Computed values

Formula	Case	Functional	Remark	Result
Cl-terminated Si(001)-(2×1)	reaction Ge2H6(g) + Cl* → GeH3* + GeH3Cl(g) (exchange with a surface group; the two bonds swap partners) at a surface Si atom, in-plane supercell area 2.36 nm²	HSE06-D3(BJ)//r2SCAN+rVV10	not checked against measurements; other bonds change too; the product isn't quite the equation's	activation energy of the reverse reaction starting from the adsorbed products 0.64 eV
amorphous SiO2 with 4.1 OH per nm²	etch step (*O)SiF3 + HF(g) → *OH + SiF4(g) (HF breaking the last Si-O back bond, with a neighbouring group of the surface as the proton's relay; once the site has reacted with 1 HF), at a site where one Si atom starts bonded to F at 1.56, F at 1.57, F at 1.57, O at 1.59 Å, 1.45 nm² cell	r2SCAN+rVV10	this method missed its lab check on barriers; a higher saddle may lie on the way; a lower path may exist; one patch of a glass that a learned potential made; one site of one small amorphous model; the saddle covers only a later part of the step; the saddle covers only part of the step; the surface is metastable, as it has a lower form	Ea,rev (from the adsorbed products) 1.89 eV